DFT results

Formula & Symmetry & Theory & Result \\
\hline
TaNiP & Pnma & r²SCAN & density of states at the Fermi level with spin-orbit coupling 0.12 per eV per atom; E$_{coh}$ (SOC) 5.96 eV/atom \\
PaOBr$_{2}$ & R3m & r2SCAN+rVV10 & density of states at the Fermi level with spin-orbit coupling 0.11 per eV per atom \\
NiPd$_{2}$Te$_{6}$ & P$\bar{3}$1m & r2SCAN+rVV10 & density of states at the Fermi level with spin-orbit coupling 0.45 per eV per atom \\
TaSiAs & P4/nmm & r²SCAN & density of states at the Fermi level with spin-orbit coupling 0.23 per eV per atom \\
Cu10Sn3 & P63/m & r²SCAN & density of states at the Fermi level with spin-orbit coupling 0.22 per eV per atom \\
Sr$_{2}$Au$_{3}$Ga$_{5}$ & Ibam & r²SCAN & density of states at the Fermi level with spin-orbit coupling 0.36 per eV per atom \\
PtV$_{2}$S$_{6}$ & C2/m & r2SCAN+rVV10 & density of states at the Fermi level with spin-orbit coupling 0.19 per eV per atom; E$_{coh}$ (SOC) 4.55 eV/atom \\
ZrSnSe$_{3}$S & Pmn2$_{1}$ & r2SCAN+rVV10 & density of states at the Fermi level with spin-orbit coupling 0.13 per eV per atom \\
C15 YIr2 & Fd-3m & r²SCAN & density of states at the Fermi level with spin-orbit coupling 0.73 per eV per atom; E$_{coh}$ (SOC) 6.50 eV/atom \\
B19 MoIr & - & r²SCAN & density of states at the Fermi level with spin-orbit coupling 0.66 per eV per atom \\
TaNi3 & P21/m & r²SCAN & density of states at the Fermi level with spin-orbit coupling 0.42 per eV per atom; E$_{coh}$ (SOC) 5.65 eV/atom \\
Ta$_{12}$NbO$_{33}$ & C2 & r²SCAN & density of states at the Fermi level with spin-orbit coupling 0.17 per eV per atom; E$_{coh}$ (SOC) 7.15 eV/atom \\
TaNb$_{3}$Ru$_{4}$ & P4/mmm & r²SCAN & density of states at the Fermi level with spin-orbit coupling 0.87 per eV per atom; E$_{coh}$ (SOC) 6.66 eV/atom \\
Sr3Mn2WO9 & P-3m1 & r²SCAN & density of states at the Fermi level with spin-orbit coupling 0.03 per eV per atom \\
Li2PtBr5 & Cmcm & r2SCAN+rVV10 & density of states at the Fermi level with spin-orbit coupling 0.06 per eV per atom \\
Bi$_{8}$Se$_{7}$ & P$\bar{3}$m1 & r2SCAN+rVV10 & density of states at the Fermi level with spin-orbit coupling 0.07 per eV per atom \\
La$_{2}$BiN & P4/nmm & r2SCAN+rVV10 & density of states at the Fermi level with spin-orbit coupling 0.10 per eV per atom \\
NiAu$_{2}$Bi$_{4}$ & R$\bar{3}$m & r2SCAN+rVV10 & density of states at the Fermi level with spin-orbit coupling 0.48 per eV per atom \\
PtPb & P63/mmc & r²SCAN & density of states at the Fermi level with spin-orbit coupling 0.49 per eV per atom \\
CaLaBiFeO6 & Pc & r2SCAN+U & density of states at the Fermi level with spin-orbit coupling 0.07 per eV per atom \\
sillenite-type Bi$_{12}$VO$_{20}$ & - & r2SCAN+U & density of states at the Fermi level with spin-orbit coupling 0.16 per eV per atom \\
UCr$_{6}$P$_{4}$ & P$\bar{6}$m2 & r²SCAN & density of states at the Fermi level with spin-orbit coupling 0.46 per eV per atom \\
PaSeBr & Pmmn & r2SCAN+rVV10 & density of states at the Fermi level with spin-orbit coupling 0.51 per eV per atom \\
RuSb & Pnma & r²SCAN & density of states at the Fermi level with spin-orbit coupling 0.94 per eV per atom \\